Computed values

InTlAl3Sb5 [Imm2] by LDA → directionally averaged hole effective mass (harmonic mean) 0.072 m₀
SrCa2Sb2 [P-3m1] by r2SCAN → directionally averaged hole effective mass (harmonic mean) 0.506 m₀
AgHg2I5 [P1] by r²SCAN+D3(BJ)-ATM → directionally averaged hole effective mass (harmonic mean) 1.262 m₀
Y2SnMoO8 [I-4] by r2SCAN (remark: doubtful) → directionally averaged hole effective mass (harmonic mean) 2.828 m₀